Computed values

According to GGA-PBEsol, randomly distributed Al_Rh substitutional defects in RhAl [Pm-3m] (11.8 per 100 lattice sites, or 24% of the Rh sites) (remark: a cell changed shape, which a film might not allow) has a shortest Rh–Rh distance of 2.85 Å, a smallest separation between any rhodium atom and its nearest aluminum neighbour of 2.45 Å and a shortest Al–Al distance of 2.52 Å.
According to B2GP-PLYP-D3(BJ)//ωB97X-D3(BJ), gaseous SiH2(nBu) (name: butyldihydridosilicon) has an AEA of 1.13 eV.